Calculated properties

beta-Si3N4 (0001) (clean surface), surface N atom (bonded to 3 Si; 0.4 Å below the adsorbate-free surface's top heavy atom; N-Si 1.72 to 1.87 Å) beside reacted MoF6 (split into F3Mo (on N) and 3 × F (on Si)), areal coverage of 0.67 per square nanometer; r2SCAN ΔSCF on r2SCAN+rVV10 geometries (remark: its lab check passed, but had no case like this; the surface is metastable, as it has a lower form; other products may be lower); N 1s BE (vs. E_vac of the adsorbate-free surface, one-point calibration to experiment): 402.54 eV; N 1s relative binding energy (substrate line set to zero): -0.10 eV; N 1s XPS shift due to initial-state effects, measured from the substrate's own peak: 0.00 eV; final-state contribution to the N 1s core-level shift relative to the substrate peak: -0.10 eV
α-cristobalite SiO2(101) with 4.9 NH2 per nm², surface N atom (bonded to 3 H and Si; donating an H bond to Br, donating an H bond to N; 0.1 Å below the adsorbate-free surface's top heavy atom) beside reacted HBr (split into Br (with no bond to the surface) and H (on N)), coverage 0.61 per nm²; PBEsol ΔSCF on r2SCAN+rVV10 geometries (remark: its lab check passed, but had no case like this; one of several forms of this termination; the surface is metastable, as it has a lower form; other products may be lower); N 1s BE (vs. E_vac of the adsorbate-free surface, one-point calibration to experiment): 404.78 eV